Simulation summary

The band of the P-Si stretch of Si bonded to three C and P (one mode per cell) at the reacting site after the step SiMe3(NMe2) → SiMe3* + NMe2* on uncovered InP(110) (1.5 nm² supercell) was studied in DFT-PBEsol (remark: not checked against measurements; the product may have lower forms; rough, from few k-points), where its infrared band strength per cell, summed over the two in-plane axes equals 28 km/mol.
The band of the skeletal bend at N bonded to two C and Hf (mixed with the symmetric N-C stretch of CH2 bonded to C and N; rock of CH3 bonded to C; the highest in wavenumber of 3 such; one mode per cell) at the reacting site after the step Si-H* + Hf(NEt2)4 → Si-Hf(NEt2)3* + HNEt2 on H-terminated Si(100)-(2×1) (one H per dimer atom) (1.2 nm² supercell) was studied in rev-vdW-DF2 (remark: not checked against measurements; the product may have lower forms), where its out-of-plane IR intensity per cell equals 0.1 km/mol.
The band of the wag of CH2 bonded to two C (mixed with the C-C stretch of CH bonded to two C and Ru; bend of CH bonded to two C and Ru; one mode per cell) at the reacting site before the step O-H* + O-Ru(EtCp)* → (O)2Ru* + EtCpH (earlier: Ru(EtCp)(dmpd) binds at O-H and loses dmpd as Hdmpd; dmpd = 2,4-dimethylpentadienyl) on amorphous SiO2 with 4.1 OH/nm² (1.5 nm² supercell) was studied in DFT-PBEsol (remark: not checked against measurements; one small patch, and a learned potential made the glass; rough, from few k-points), where its infrared band strength per cell, summed over the two in-plane axes equals 8.4 km/mol.
Within DFT-PBEsol, the band of the symmetric Ga-O stretch of OH bonded to Ga and W (mixed with the bend of OH bonded to Ga and W; one mode per cell) at the reacting site after the step O-WF5* + H2O → O-WF4(OH)* + HF (earlier: WF6 binds at O-H and loses F as HF) on amorphous InGaZnO4 with 6.9 OH/nm² (1.2 nm² supercell) (remark: not checked against measurements; one small patch, and a learned potential made the glass; the product may have lower forms; rough, from few k-points) is found to have an infrared band strength per cell, summed over the two in-plane axes of 160 km/mol.
The band of the symmetric Ni-Mo stretch of Mo bonded to Cl, three Ni and two O (mixed with the motion of the slab's own bonds; one mode per cell) at the reacting site after the step MoO2Cl2 → MoO2Cl* + Cl* on bare Ni(111) (0.8 nm² cell) was studied in r²SCAN+rVV10 (remark: not checked against measurements; the product may have lower forms), where its out-of-plane IR intensity per cell equals 0.3 km/mol.
Within DFT-PBEsol, the band of the antisymmetric N-H stretch of NH2 bonded to Si (the higher in wavenumber of 2 such; one mode per cell) at the reacting site after the step N-H* + SiMe3(NMe2) → N-SiMe3* + HNMe2 on amorphous Si3N4 with 4.3 NH2 and 4.3 NH per nm² (1.2 nm² cell) (remark: not checked against measurements; one small patch, and a learned potential made the glass; the product may have lower forms) is found to have an out-of-plane IR intensity per cell of 4.0 km/mol.
The band of the rock of CH3 bonded to Si (the lower in wavenumber of 2 such; 3 modes per cell) at the reacting site after the step SiMe3* → SiMe2* + Me* (earlier: SiMe3(NMe2) dissociates at its bond to NMe2) on clean Al(111) (1.1 nm² supercell) was studied in rev-vdW-DF2 (remark: not checked against measurements; the product may have lower forms), where its out-of-plane IR intensity per cell equals 4.1 km/mol.
The band of the O-H stretch of hydrogen-bonded OH bonded to two Al and Zn (the higher in wavenumber of 2 such; one mode per cell) at the reacting site after the step O-SiMe3* + ZnEt2 → O-ZnEt* + SiMe3Et (earlier: SiMe3(NMe2) binds at O-H and loses NMe2 as HNMe2) on hydroxylated (0001) surface of α-Al2O3 at a bridging OH coverage of 15.3 nm⁻² (1.4 nm² supercell) was studied in rev-vdW-DF2 (remark: not checked against measurements; the product may have lower forms), where its out-of-plane IR intensity per cell equals 0.8 km/mol.
The band of the rock of CH3 bonded to N (mixed with the antisymmetric deformation of CH3 bonded to N; the highest in wavenumber of 3 such; 3 modes per cell) at the reacting site after the step O-H* + Hf(NMe2)4 → O-Hf(NMe2)3* + HNMe2 on Si0.5Ge0.5(100) with OH bonded to each dimer's Si and H bonded to its Ge, alternating from side to side along the dimer row (1.2 nm² supercell) was studied in rev-vdW-DF2 (remark: not checked against measurements; one random arrangement of the alloy; the product may have lower forms), where its out-of-plane IR intensity per cell equals 10 km/mol.
Within rev-vdW-DF2, the band of the bend of CH bonded to two C and Ru (the 4th highest in wavenumber of 4 such; 6 modes per cell) at the reacting site after the step O-H* + Ru(EtCp)(dmpd) → O-Ru(EtCp)* + Hdmpd (dmpd = 2,4-dimethylpentadienyl) on OH-covered monoclinic HfO2(-111) (2.3 terminal OH nm⁻², 2.3 bridging OH nm⁻²) (1.3 nm² supercell) (remark: not checked against measurements; the product may have lower forms) is found to have an out-of-plane IR intensity per cell of 16 km/mol.
Within DFT-PBEsol, the band of the rock of CH2 bonded to C and Ir (mixed with the skeletal bend at C bonded to three C and Ru; twist of CH2 bonded to C and Ir; one mode per cell) at the reacting site after the step Ru(EtCp)2 → C14H17Ru* + H* (Ru(EtCp)2 dissociates at a C-H bond of an ethyl's CH3) on bare Ir(111) (1.0 nm² cell) (remark: not checked against measurements; the product may have lower forms) is found to have an out-of-plane IR intensity per cell of 0.0 km/mol.
Within DFT-PBEsol, the band of the rock of CH3 bonded to three Rh (2 modes per cell) at the reacting site after the step InMe3 → InMe2* + Me* on clean Rh(111) (1.0 nm² supercell) (remark: not checked against measurements; the product may have lower forms) is found to have an out-of-plane IR intensity per cell of 0.2 km/mol.
Within DFT-PBEsol, the band of the C-C stretch of CH3 bonded to C (the 3rd highest in wavenumber of 4 such; one mode per cell) at the reacting site after the step SiH3(NiPr2) → SiH3* + NiPr2* on clean Ru(0001) (1.0 nm² supercell) (remark: not checked against measurements; the product may have lower forms) is found to have an out-of-plane IR intensity per cell of 0.0 km/mol.
Within r²SCAN+rVV10, the band of the symmetric Si-H stretch of SiH3 bonded to Si (2 modes per cell) at the reacting site after the step Si2H6(g) → SiH3* + SiH3* (at the two atoms of one dimer (bare Si and bare Si)) on Si0.75Ge0.25(001)-(2×1) with all other surface sites capped by H (2.4 nm² supercell) (remark: not checked against measurements; the product may have lower forms) is found to have an out-of-plane IR intensity per cell of 35 km/mol.
The band of the antisymmetric Ga-N stretch of N bonded to three Ga and Hf (mixed with the symmetric Hf-N stretch of N bonded to three Ga and Hf; the highest in wavenumber of 3 such; one mode per cell) at the reacting site after the step Hf(NMe2)4 → Hf(NMe2)3* + NMe2* on uncovered GaN(10-10) (1.0 nm² supercell) was studied in rev-vdW-DF2 (remark: not checked against measurements; the product may have lower forms), where its out-of-plane IR intensity per cell equals 32 km/mol.
Within DFT-PBEsol, the band of the C-H stretch of CH3 bonded to N (the 2nd highest in wavenumber of 6 such; 2 modes per cell) at the reacting site after the step Hf(NMe2)4 → Hf(NMe2)3* + NMe2* on uncovered AlN(10-10) (0.9 nm² supercell) (remark: not checked against measurements; the product may have lower forms; rough, from few k-points) is found to have an infrared band strength per cell, summed over the two in-plane axes of 19 km/mol.